Calculated properties

h-BN (space group P63/mmc), Mg on B's site, net spin 1 μB at charge 0 and 0 μB at charge -1
functional: HISS
remark: it has rearranged away from the named sites
mass-weighted atomic displacement between the relaxed 0 and -1 charge states: 1.40 amu^½ Å
largest shift in atomic position between the relaxed 0 and -1 charge states: 0.13 Å

SiO2 on the polar faces of 4H-SiC, Si atom (bonded to 1 H at 1.44 Å and 3 O at 1.61 to 1.64 Å; bonded to the added H; 2.6 Å into the amorphous SiO2 from the interface at the Si face (0001) of 4H-SiC) at an O vacancy with added 2 H (charge 0; 1.0 Å into the amorphous SiO2 from the interface at the Si face (0001) of 4H-SiC) in a stack
functional: PBEsol ΔSCF on HSE06 geometries
remark: atoms' shifts narrowly missed their lab check; one small model of the interface; the frozen core made Si's shifts 12% too large in test molecules; includes this model's interface dipole
Si 2p binding energy shift with respect to the average in the interior of defect-free 4H-SiC: 1.35 eV
initial-state Si 2p CLS vs. the mean line of the defect-free 4H-SiC interior: 0.12 eV
final-state shift ΔE_final(Si 2p) vs. the mean line inside defect-free 4H-SiC: 1.23 eV

ordered Hf0.5Zr0.5O2 (space group Pc), gallium–lanthanum defect pair (Ga_{Hf}–La_{Hf}), polar orthorhombic phase, Hf and Zr in alternate (001) planes, charge -1, spin 1/2, about C1 symmetry
functional: PBEsol on HSE06 geometries
remark: this charge is never the stable one
total net spin on gallium atoms: 0.00 electrons
total net spin on hafnium atoms: -0.01 electrons
total net spin on lanthanum atoms: 0.02 electrons
total net spin on oxygen atoms: 0.99 electrons
total net spin on zirconium atoms: 0.00 electrons

InGaAs2, recoiling As atom, CuAu-ordered zinc blende structure, bonded to 2 Ga and 2 In, 144-atom cell at 0 K, kicked along [-1 0.89 0.53], 12° from pointing at a bonded neighbour, on a line that passes 0.5 Å from the Ga atom 2.4 Å ahead, one trajectory after a recoil of 10.9 eV
functional: PBEsol on r²SCAN geometries
remark: not checked against measurements
excess energy of the relaxed damaged cell over the undamaged cell: 3.92 eV

niobium-doped cubic SrTiO3 (space group Pm-3m), 3.7% Ti-site substitution, 6.2×10²⁰ cm⁻³, periodic array of neutral dopants, at the undoped r2SCAN lattice, no spin-orbit coupling
functional: LAK on r²SCAN geometries
remark: not checked against measurements; forms that distort the whole host were lower
Fermi level position above the conduction band edge of the undoped host in the rigid-band approximation (RBA) at the same electron count: 0.108 eV
density of states at EF with the host bands unperturbed and EF shifted to give the same electron concentration: 9.5e+21 per eV per cm³

the aqueous cleavage of the Cd-Se bond of Cd(OH)(H2O)2-SeH (a cluster model of CdSe) by HF, 3 further explicit waters, etchant at 1 mol/L, a path on which the metal first binds the new group
functional: B3LYP-D4/C-PCM
remark: this method missed its lab check; the metal has fewer neighbors than in many solids, so may react far more easily than its film; the metal may hold too few waters; ωB97M-V's barriers on metals are below measured ones
G(top) − G(bottom) at 25 °C for the two points that set the ωB97M-V barrier: 67.9 kJ/mol

clean GaN(10-10), Mg atom (bonded to 4 C, and to 2 N of the surface) of intact adsorbed MgCp2, coverage 1.01 per nm²
functional: PBEsol ΔSCF on r²SCAN+rVV10 geometries
remark: its lab check passed, but had no case like this; partly dissociated, with a bond stretched by over 18%; its calibration, in a metal, may not carry over
EB(Mg 2p3/2) (adsorbate-free surface E_vac = 0, calibrated to one experimental line): 55.65 eV

aluminium nitride, boron–zirconium defect pair (B_{Al}–Zr_{Al}), in its lowest form at each charge
functional: DD-r²SCAN
remark: its two charges lie on unlike sites or axes; not checked against measurements
acceptor ionization energy (−/0): 5.51 eV
pressure coefficient of the (0/-1) charge transition level with respect to the valence band edge: 35 meV/GPa
pressure coefficient of EC − ε(0/-1): 8 meV/GPa

MgZnO2 (Pmc2₁) with 6.25% Ce substitution for Zn (1.3×10²¹ cm⁻³), ordered alloy, periodic array of neutral dopants, at the undoped r2SCAN lattice, no spin-orbit coupling
functional: r2SCAN meta-GGA
remark: not checked against measurements; one dopant per cell can't show mixed charge states; dopant states pin the Fermi level, so the carrier count is an estimate
free-electron density normalized to the dopant density (n/N_dop): 0.85

amorphous InZnO_x (In/Zn = 2/1), O atom (bonded to 2 In and 2 Zn at 2.01 to 2.42 Å), defect-free, quenched sample 8
functional: HSE06 on r²SCAN geometries
remark: such values missed their lab check; a learned potential made the glass
electric quadrupole coupling constant C_Q of the O-17 nucleus: -2.59 MHz

hexagonal rhenium (space group P6_3/mmc), freestanding 1.05-nm-thick (10-11)-oriented thin film, 10 atomic layers, both faces Re-terminated and cut 0.35 Å above the next layer, 300 K, current along [1-210]
functional: RPBE on rescaled r²SCAN geometries
remark: not checked against measurements
ballistic Landauer conductance per width: 14.9 G₀/nm
ballistic conductance per unit cross-sectional area: 1.09 ×10¹⁵ S/m²
area-normalized ballistic conductance relative to bulk: 0.990
ratio of electrical conductivity to that of the bulk for a common constant relaxation time: 0.775

Ru substituting for Ti at the coincidence interface of C54 TiSi2(001) with two sheets of graphene, most stable site, one solute atom per 0.59 nm², matched at 1:4 surface cells, rotated by 0.1°, graphene strained by -2.8% and -3.4%, with a the shortest axis and c the longest
functional: r²SCAN+rVV10
remark: an idealized interface, with no sites tried inside the graphene
nearest Si neighbour distance from the Ru solute: 2.34 Å
nearest Ti neighbour distance from the Ru solute: 3.01 Å
QTAIM charge of the Ru solute: -1.00 e
Voronoi cell volume of the Ru solute: 15.3 Å^3

second transition state for cleavage of the In–P bond in the InP cluster model In(OH)2(H2O)-PH2 by OH⁻ in water, no further explicit waters, etchant at 1 mol/L, hydrolysis; at this point: H transfer
functional: B3LYP-D4/C-PCM
In(central)–P(leaving) bond length: 4.112 Å
magnitude of the unstable-mode frequency: 904 cm^-1

Ho-doped, O-deficient tetragonal ZrO2 (P42/nmc) with Ho on 18.8% of cation sites and compensating vacancies on 4.69% of O sites, stress-free, one quasi-random Zr26Ho6O61 cell
functional: HSE06 on r²SCAN+rVV10 geometries
remark: not checked against measurements; nearer to cubic than to tetragonal; 4f levels left out
calculated energy gap (counting any defect levels): 5.4 eV

A-lanthanum sesquioxide, zirconium–vacancy defect pair (Zr_{La}–V_{O}), charge +2, spin 1/2, on the O site with 4 La at a mean 2.39 Å, about C3v symmetry, nucleus: La with 6 O at 2.36 to 2.65 Å, with the most spin, mean of 3 alike
functional: HSE06 hybrid DFT
remark: hardly checked against measurements for such a metal; the orbital term is left out, and may be large; the isotropic part lacks core polarization
¹³⁹La isotropic hyperfine coupling constant: 234 MHz
anisotropic ¹³⁹La hyperfine coupling constant b (A∥ = a + 2b): 25.4 MHz

a free-standing (-201) film of 6 cation layers cut from β (C2/m) Ga2O3, indexed on a 12.2 × 3.0 × 5.8 Å cell, 2×1 cell, with 1 × (O replaced by 2 Cl) on each face per 45 Å² cell
functional: one-shot HSE06 on r²SCAN+rVV10 orbitals and geometries
remark: not checked against measurements; the k-mesh can miss a band edge
depth of the bulk conduction band minimum below the mean vacuum level of the two faces: 5.67 eV